First-principles data

Compound, Space group, Method, Remark, Calculated Eg [eV]
Dy2Sb5, "P21/m, monoclinic", r²SCAN+rVV10, 4f levels left out, 0.00
PbPmInBr6, "P-31c, trigonal", HSE06, 4f levels left out, 3.71